Simulation summary

| formula | symmetry | system | functional | remark | result |
|---|---|---|---|---|---|
| α-calcium tetrahydroborate(011) surface | Fddd, #70 | outermost layer H, subsurface B, 3 H and Ca | r2SCAN | - | γ_surf 0.20 J/m2 |
| Mn₂TaSe₆ | C2/m, #12 | - | r²SCAN+rVV10 | - | energy per unit area required to peel a layer from the bulk 22.0 meV/Å^2; energy of exfoliation 81 meV/atom; Fermi-level DOS of the isolated layer 0.29 per eV per atom; valence–conduction band overlap in the monolayer 0.52 eV; single-layer work function Φ 5.17 eV |
| cubic diindium trioxide | - | magnesium dopant on an indium site next to a titanium dopant on an indium site (Mg_In–Ti_In) | r2SCAN | - | complex binding energy (Mg_In⁰ + Ti_In⁺ -> (Mg_In-Ti_In)⁺, positive means attraction) 0.16 eV; complex binding energy (Mg_In⁻ + Ti_In⁺ -> (Mg_In-Ti_In)⁰, positive means attraction) 0.43 eV |
| Mg4CdS5 | I-4m2 | (100) surface, ending in Mg4CdS5 over Mg4CdS5, from the bulk band edges | r2SCAN | - | conduction band minimum below the vacuum level 3.34 eV |
| CaAgSeI | R3̄m, #166 | - | HSE06 | - | calculated band gap of the monolayer 2.70 eV |
| DyFe₂SiC(100) surface | Cmcm, #63 | outermost layer DyFe₂SiC, subsurface DyFe₂SiC | r2SCAN | 4f moments left out | atom-projected moment m of the Fe atoms closest to the surface 2.09 μB |
| BaRe₂O₈·H₂O(001) surface | P1̄, #2 | outermost layer half a plane of H, subsurface half a plane of O, half a plane of H and O, from the bulk band edges | r2SCAN | - | conduction band minimum below the vacuum level 3.39 eV |
| magnesium silicon diphosphide | Pna2₁, #33 | carbon dopant on a phosphorus site (C_P), 4a site at x = 0.05, y = 0.61, z = 0.36, growth conditions giving the lowest defect formation energy | r²SCAN with HSE06 band edges | further charges may be stable | midgap formation energy 1.80 eV |